formula, space group, functional, result
Li6Ga5N7, R3m, DFT (r2SCAN), ρ 4.59 g/cc; energy relative to the most stable decomposition products 66 meV per atom; E_coh per atom 3.77 eV/atom
YLiO₂, R3̄m, DFT (r2SCAN), bulk modulus B0 91 GPa
Nd₈PoO₃₁As₇F, P1, DFT (r2SCAN), volume 14 Å³/atom
Mg3In4, I4/mmm, r2SCAN+rVV10, ρ 5.52 g/cc; energy relative to the most stable decomposition products 11 meV per atom; E_coh per atom 2.40 eV/atom; DOS at the Fermi level 0.38 per eV per atom